Calculated properties

Calculations on the cubic CsPbBr3(100)/triclinic Nb2Se9(001) interface with r²SCAN+rVV10 with HSE06 band edges yield a valence offset (film less substrate) of 0.934 eV and a conduction offset (film less substrate) of 0.468 eV.

With r²SCAN+rVV10 with HSE06 band edges, we obtain for the rhombohedral Al2O3(01-12)/cubic BAs(110) interface a valence offset (film less substrate) of -4.54 eV and a conduction offset (film less substrate) of 1.90 eV.

Calculations on the cubic ScPdSb(110)/hexagonal MoTe2(0001) interface with r²SCAN+rVV10 with HSE06 band edges yield a valence offset (film less substrate) of 1.06 eV and a conduction offset (film less substrate) of 0.256 eV.

Calculations on I4/mmm Ba4As2O(001) on Immm LiC(011) with r²SCAN+rVV10 with HSE06 band edges yield a valence offset (film less substrate) of 2.92 eV and a conduction offset (film less substrate) of -0.587 eV.

Calculations on the spinel MgIn2S4(100)/cubic ZnS(100) interface with r²SCAN+rVV10 with HSE06 band edges yield a valence offset (film less substrate) of -0.0949 eV and a conduction offset (film less substrate) of -0.772 eV.

Calculations on the rhombohedral Bi2GeTe4(0001)/orthorhombic MoO3(100) interface with r²SCAN+rVV10 with HSE06 band edges yield a valence offset (film less substrate) of 3.07 eV and a conduction offset (film less substrate) of 0.207 eV.

Calculations on the cubic Li2Te(111)/rhombohedral Al2O3(01-12) interface, fit 2 with r²SCAN+rVV10 with HSE06 band edges yield a valence offset (film less substrate) of 3.45 eV and a conduction offset (film less substrate) of -1.83 eV.

Calculations on the monoclinic VS4(11-1)/hexagonal BeO(10-10) interface with r²SCAN+rVV10 with HSE06 band edges yield a valence offset (film less substrate) of 2.79 eV and a conduction offset (film less substrate) of -5.24 eV.

Calculations on the cubic PbTe(100)/cubic BAs(110) interface with r²SCAN+rVV10 with HSE06 band edges yield a valence offset (film less substrate) of -0.324 eV and a conduction offset (film less substrate) of -1.69 eV.

With r²SCAN+rVV10 with HSE06 band edges, we obtain for the orthorhombic ZnGeN2(010)/kesterite Cu2ZnSnS4(100) interface a valence offset (film less substrate) of -1.34 eV and a conduction offset (film less substrate) of 0.593 eV.

Calculations on the fergusonite PrNbO4(110)/monoclinic BiVO4(11-1) interface with r²SCAN+rVV10 with HSE06 band edges (remark: 4f levels left out) yield a valence offset (film less substrate) of -0.882 eV and a conduction offset (film less substrate) of 1.22 eV.

Calculations on the tetragonal AcOBr(001)/tetragonal CdSnP2(100) interface with r²SCAN+rVV10 with HSE06 band edges yield a valence offset (film less substrate) of -1.93 eV and a conduction offset (film less substrate) of 2.06 eV.

Calculations on the orthorhombic InS(010)/hexagonal CdS(10-10) interface with r²SCAN+rVV10 with HSE06 band edges yield a valence offset (film less substrate) of 0.440 eV and a conduction offset (film less substrate) of 0.136 eV.

With r²SCAN+rVV10 with HSE06 band edges, we obtain for the half-Heusler NdPdBi(100)/cubic BaSnO3(100) interface (remark: 4f levels left out) a valence offset (film less substrate) of 3.34 eV and a conduction offset (film less substrate) of 0.972 eV.

Calculations on I41/a NbO2(101) on P-3m1 ZrSe2(0001) with r²SCAN+rVV10 with HSE06 band edges yield a valence offset (film less substrate) of -0.592 eV and a conduction offset (film less substrate) of 0.0797 eV.

Calculations on Pnma SrHfO3(001) on Fm-3m KBr(110) with r²SCAN+rVV10 with HSE06 band edges yield a valence offset (film less substrate) of 0.245 eV and a conduction offset (film less substrate) of 0.471 eV.